Computed values

## ScGeO [P4/nmm], Cl_O defect, 1 in 8
hybrid DFT (HSE06) results
ΔE_sub: 4.69 eV

## InNbO4 [P2/c], Al_In defect, 1 in 4
DFT (r2SCAN) results
ΔE_sub: -2.81 eV